We ran hybrid DFT (HSE06) on the N_i-B_Ga associate in α-GaN (charge +1, spin 1, about Cs symmetry, nucleus: Ga with 4 N at 1.93 to 1.96 Å, 4.27 Å from the atom with the most spin, mean of 2 alike) and found that its quadrupole coupling eQVzz/h of ⁶⁹Ga is 7.04 MHz, its field-gradient asymmetry η is 0.30, its net spin on the atom (in its Voronoi cell) is 0.007 electrons, its net s spin on the atom (in its PAW sphere) is 0.002 electrons, its net p spin on the atom (in its PAW sphere) is 0.005 electrons and its net d spin on the atom (in its PAW sphere) is 0.001 electrons. When the N_O-N_O associate in monoclinic Ga2O3 (charge +1, spin 1/2, on the O site with 3 Ga at a mean 1.87 Å and the O site with 3 Ga at a mean 1.87 Å, about C2h symmetry, nucleus: Ga with 6 O at 1.91 to 2.12 Å, 4.35 Å from the atom with the most spin, mean of 4 alike) is calculated with DD-PBE0 on HSE06 geometries (remark: this charge is never the stable one), the quadrupole coupling eQVzz/h of ⁶⁹Ga is 14.6 MHz and the net spin on the atom (in its Voronoi cell) is 0.000 electrons. When a vacancy of In in InGaZnO4 (space group P2/m) (Ga and Zn ordered in rows, charge -1, spin 1, on the In site with 6 O at a mean 2.19 Å, about C2h symmetry, nucleus: Ga with 5 O at 1.87 to 2.17 Å, 4.8 Å from the atom with the most spin, mean of 4 alike) is calculated with hybrid DFT (HSE06) (remark: this charge is never the stable one), the quadrupole coupling eQVzz/h of ⁶⁹Ga is 8.51 MHz, the field-gradient asymmetry η is 0.67 and the net spin on the atom (in its Voronoi cell) is 0.000 electrons.